{"compound": "splitting of the silicon–oxygen bond in SiF3-OB(OH)3⁻, a molecular model of borosilicate glass, on reaction with HF in water", "system": "3 extra explicit H2O, [etchant] = 1 M, associative pathway", "method": "ωB97M-V/C-PCM//B3LYP-D4", "remark": "this method missed its lab check", "ΔG of the reactant complex vs. separated reactants (25 °C) [kJ/mol]": -0.1, "Gibbs energy of activation Δ‡G for TS1 measured from the isolated reactants (formation of the Si-F bond, 25 °C) [kJ/mol]": 10.0, "ΔG(INT1, adduct) at 25 °C relative to separated reactants [kJ/mol]": -22.4, "Gibbs free energy of the second transition state (H transfer) relative to the separated reactants at 25 °C [kJ/mol]": -2.5, "relative Gibbs energy of the adduct INT2 (25 °C, separated reactants as zero) [kJ/mol]": -9.8, "G(TS3, Si-O forming) − G(separated reactants) at 25 °C [kJ/mol]": -3.3}